Simulation summary

An O atom (bonded to 2 In and 1 Zn; 2.88 Å from the defect) at an O vacancy (charge +2; the missing O was bonded to 2 In and 1 Zn; nearest metals In at 2.2 Å, In at 2.4 Å, Zn at 2.6 Å, Zn at 3.7 Å and Zn at 3.7 Å) in low-density amorphous InGaZnO4 (5.53 g/cm³) was studied in LAK on r2SCAN geometries (remark: such values missed their lab check; a learned potential made the glass), where its ¹⁷O QCC (C_Q) equals 4.17 MHz.